We ran DFT-r2SCAN on GaPtTi2 in #123 and found that its electrons per atom (filled shells, Ga 4p) is 2.5 and its band centre from the Fermi level (filled shells, Ga 4p) is -3.26 eV. When FeHf4Si in #124 is calculated with DFT-r2SCAN, the magnetisation is 0.090 T and the spin polarisation at Fermi level is -10 %. We ran DFT-r2SCAN on AuCa2Zn7 in #115 and found that its volume is 18.8 Å³/atom. When the 119Sn Mössbauer spectrum of CoSn2O5 in Cmcm is calculated with DFT-r2SCAN, the isomer shift against CaSnO3 or SnO2 (Sn) is 0.19 mm/s, the quadrupole splitting (Sn) is 0.41 mm/s, the field gradient Vzz (Sn) is -4.85 ×10²¹ V/m² and the field gradient's asymmetry (Sn) is 0.28. We ran r²SCAN+rVV10 on I12RuTb7 in #148 and found that its hydrostatic bulk modulus is 21.0 GPa. We ran DFT-r2SCAN on Au3Mg4 in #166 and found that its states at the Fermi level is 0.26 per eV per atom. When O3PbTi in #167 is calculated with DFT-r2SCAN, the elastic constant (C11) is 312 GPa, the elastic constant (C12) is 143 GPa, the elastic constant (C13) is 122 GPa, the elastic constant (C33) is 327 GPa, the elastic constant (C44) is 89.9 GPa and the elastic constant (C14) is 20.2 GPa. When B2O5Sn2 in #1 is calculated with DFT-r2SCAN, the shear modulus is 32.5 GPa, the Young's modulus is 80.3 GPa, the Poisson ratio is 0.24, the density is 4.81 g/cm³, the hydrostatic bulk modulus is 47.5 GPa and the universal anisotropy index is 2.2. When F8HgK3Na3 in #166 is calculated with DFT-r2SCAN, the hole mass (in the ab plane) is 11 m_e and the hole mass (along c) is 42 m_e. When F4Fr2H in #123 is calculated with DFT-HSE06, the sizes of the largest moments within atomic spheres (F) is 0.48 μB. When CrLi4O6Pb in #5 is calculated with r²SCAN shifted to the HSE06 gap, the refractive index at long wavelengths is 2.09, the electronic permittivity is 4.36, the refractive index at 589 nm is 2.20, the birefringence at long wavelengths is 0.239, the birefringence at 589 nm is 0.350 and the onset of direct absorption at 1 per μm is 2.74 eV. We ran DFT-r2SCAN on BiGeNaO4 in #62 and found that its electrons per atom (filled shells, Ge 4p) is 1.0, its band centre from the valence band top (filled shells, Ge 4p) is -4.12 eV, its electrons per atom (filled shells, O 2p) is 5.1 and its band centre from the valence band top (filled shells, O 2p) is -2.63 eV. When CoPTe in #29 is calculated with DFT-r2SCAN, the bulk over shear modulus is 1.21, the longitudinal sound speed is 5.99 km/s, the transverse sound speed is 3.75 km/s, the mean sound speed is 4.13 km/s, the Debye temperature is 481 K and the minimum lattice thermal conductivity is 1.1 W/(m K). When Rb3Na2CeF9 in P-3m1 is calculated with DFT-r2SCAN, the energy above hull is 57 meV/atom, the cohesive energy is 4.39 eV/atom and the density is 3.80 g/cm³. We ran r²SCAN+rVV10 on Cl12NaPu5 in #12 and found that its net magnetic moment is 1.61 μB/atom. When AlLa2Pd2 in #71 is calculated with DFT-r2SCAN, the unscreened plasma energy of free electrons is 3.79 eV, the least unscreened plasma energy over polarisations is 3.65 eV, the lowest plasmon is 11.77 eV, the plasmonic quality −ε1/ε2 at 633 nm is 0.40, the sunlight absorbed by an opaque piece is 41 % and the daylight through a 10 nm film is 33 %. We ran DFT-r2SCAN on AcCuGa6 in #123 and found that its electrons per atom (filled shells, Ac 6d) is 2.2, its band centre from the Fermi level (filled shells, Ac 6d) is -3.35 eV, its electrons per atom (filled shells, Ac 5f) is 0.5, its band centre from the Fermi level (filled shells, Ac 5f) is -3.20 eV, its electrons per atom (filled shells, Cu 3d) is 9.7 and its band centre from the Fermi level (filled shells, Cu 3d) is -3.76 eV. When AgCu3 in #47 is calculated with DFT-r2SCAN, the nearest neighbours (Cu–Cu) is 2.51 Å and the nearest neighbours (Cu–Ag) is 2.66 Å. When ZrTa3C4 in I4/mmm is calculated with DFT-r2SCAN, the mean Bader basin volume (Zr) is 10.4 Å³, the mean Bader basin volume (Ta) is 11.1 Å³ and the mean Bader basin volume (C) is 12.1 Å³. When Cl4Rb2Se in #139 is calculated with r²SCAN+rVV10, the formation energy is -1.51 eV/atom. We ran DFT-r2SCAN on BiCaFO2 in #11 and found that its electron mass (along a) is 0.52 m_e and its electron mass (along b) is 0.57 m_e. We ran DFT-r2SCAN on La2Mg6In3 in P-62m and found that its absorption of a small sphere in water (400 to 700 nm) is 17 μm²/μm³ and its absorption of a small sphere in water (700 to 1350 nm) is 5.1 μm²/μm³. When Al3Cu3Ni2 in #189 is calculated with DFT-r2SCAN, the permittivity at 633 nm (ε1) is -6.3 and the permittivity at 633 nm (ε2) is 24. We ran DFT-r2SCAN on ordered Zr1.5Ti0.5Ga in #65 and found that its electrons per atom (filled shells, Zr 4d) is 3.1, its band centre from the Fermi level (filled shells, Zr 4d) is -1.66 eV, its electrons per atom (filled shells, Ti 3d) is 2.8, its band centre from the Fermi level (filled shells, Ti 3d) is -1.12 eV, its electrons per atom (filled shells, Ga 4s) is 1.1 and its band centre from the Fermi level (filled shells, Ga 4s) is -6.67 eV.